Simulation summary

## Cu6SbSn (space group P-6m2)
GAM results
density of electronic states g(E) within roughly 0.2 eV on either side of the Fermi level: 0.231 states/eV per atom

## PtCo2Ge4 (space group R-3m)
PBEsol results
cell volume per atom: 15 Å^3/atom

## L12 Pd3V, (001) in-plane biaxial strain of +1%, no out-of-plane cell relaxation
PBEsol+SOC results
net magnetization: 0.3 Bohr magnetons per atom

## Mo3NbCN3 (space group P3m1), (0001) in-plane biaxial strain of +2.4%, no out-of-plane cell relaxation
PBEsol results
density of electronic states g(E) within roughly 0.2 eV on either side of the Fermi level: 0.357 states/eV per atom
strain energy Es: 26.83 meV/atom
mean in-plane stress σ∥ (positive = tensile): 17.32 GPa

## Al3Ni2Ru4Ti2Si (space group I4mm), biaxial ε∥ = -3%, (001) plane
r2SCAN results
strain perpendicular to the (001) plane: 2.071 %

## NiPt2 (space group C2/m)
r2SCAN results
cell volume per atom: 14 Å^3/atom

## C7BrF4N (space group Pna21), at a pressure of 1 GPa
HSE06+D3 results
distance from Br to its farthest first-shell neighbor: 1.852 Å
volumetric strain: -7.712 %

## CuAu2Y3Mg3 (space group P-62m), biaxial ε∥ = +2.4%, (11-20) plane
LDA results
density of electronic states g(E) within roughly 0.2 eV on either side of the Fermi level: 0.815 states/eV per atom

## HgPtF6 (space group R-3), under uniaxial strain of +0.8% in the [0001] direction
HSE06 results
average transverse strain: -0.464 %

## AlTi3Ag3Co (space group C222)
PBEsol results
a: 5.595 Å
b lattice parameter: 7.729 Å
c: 5.692 Å
calculated density: 7.462 g/cm3
nearest-neighbor distance averaged over all atoms: 2.697 Å

## CrVTi3N5 (space group R3m)
optB86b-vdW results
theoretical band gap: 0.0 eV

## Zn4O3Se (space group I-42m)
PBEsol results
single-crystal elastic constant C33: 127.7 GPa
single-crystal elastic constant C44: 51.75 GPa
ν_VRH: 0.365
isotropic aggregate VP: 5.295 km s⁻¹
polycrystalline transverse sound velocity: 2.439 km s⁻¹
θD^el: 340.1 K